Simulation summary

With r²SCAN, we obtain for HgPb4S5 in R-3m, rhombohedral an E_f of -0.54 eV per atom.

Calculations on SnCdGePAs in P1, triclinic with LDA yield an E_f of 0.00 eV per atom.

With LAK, we obtain for GaNiKF6 in P312, trigonal (remark: doubtful: it includes the strain energy of another functional's geometry) an E_f of -2.93 eV per atom.

With MS2, we obtain for AgCu5 in P-62m (remark: doubtful: it includes the strain energy of another functional's geometry) an E_f of 0.08 eV per atom.